Q: What does SevenNet-l3i5 (machine-learned potential) give for Ba3In2O5F2 in I4/mmm?
A: The formation energy from the elements is -2.50 eV per atom.

Q: What does PBE0 give for Ge2ZrTiO6 in Pmm2?
A: The calculated bandgap energy is 3.16 eV.

Task: estimate the DFT (PBE) result for Hf3Nb3Al2C4 in P-3m1 (+1.5% uniaxial strain along [0001]).
Answer: density of states N(E) averaged over approximately EF ± 0.4 eV 0.315 states/eV per atom, elastic strain energy 2.459 meV atom⁻¹ and uniaxial stress σ (positive in tension) 3.978 GPa

Task: estimate the SevenNet-l3i5 (machine-learned potential) result for Ga4N3Sb in Amm2.
Answer: mean atomic volume 16.5 Å³ per atom

Task: estimate the Stillinger-Weber (force field) result for Hg2Cd2STe3 in Pm (remark: without LO-TO splitting).
Answer: highest Γ-point phonon frequency 329 cm⁻¹

Task: estimate the DFT (PBEsol) result for MgZnO2 in P3m1 (remark: without LO-TO splitting).
Answer: highest Γ-point phonon frequency 535 cm⁻¹

As measured, SiC (P63mc) has a band gap of 3.33 eV (2H).
Q: What does DFT (PBEsol) give for 2H-SiC in P6_3mc (initial structure: wurtzite)?
A: The calculated bandgap energy is 2.12 eV.

Task: estimate the DFT (r2SCAN) result for aluminum indium gallium oxide (Al2InGaO6) in R3 (remark: doubtful).
Answer: directionally averaged hole effective mass (harmonic mean) 1.843 m_0

Q: What does MACE-MPA-0 (machine-learned potential) give for chromium iron boride (CrFeB8) in P2/m (+1.5% axial strain in the [100] direction)?
A: The mean atomic volume is 7.4 Å³ per atom.

Task: estimate the DFT (PBE) result for sodium silver lithium sulfide (NaAg3Li4S4) in P-43m (biaxially strained by -1% in the (001) plane).
Answer: mean atomic volume 18.3 Å³ per atom

Q: What does DFT (PBEsol) give for W2CoNi intermetallic in Pmmm?
A: The mean atomic volume is 12.8 Å³ per atom.

As measured, InCuSe2 (chalcopyrite, I-42d) at ambient pressure has a bulk modulus of 62 GPa.
Q: What does DFT (PBEsol) give for CuAu-ordered InCuSe2 (at p = 2 GPa)?
A: The bulk modulus B0 is 73 GPa.

Task: estimate the DFT (r2SCAN) result for ZrHfGe2O8 in Cm.
Answer: calculated Eg (direct) 3.690 eV

Task: estimate the MACE-MPA-0 (machine-learned potential) result for BIn3As4 in Amm2.
Answer: mean atomic volume 25.4 Å³ per atom

Q: What does AM05 give for indium scandium aluminum nitride (InSc2AlN4) in P-4m2 (biaxially strained by +1.5% in the (001) plane)?
A: The electron effective mass m* is 0.30 m_0.

Q: What does DFT (PBEsol) give for hafnium niobium titanium silicide (HfNbTi2Si4) in Pmmm (biaxially strained by +1.5% in the (100) plane)?
A: The first-shell Hf bond distance (max.) is 3.005 Å and the lattice strain Δd/d0 of the (100) planes is -1.367 %.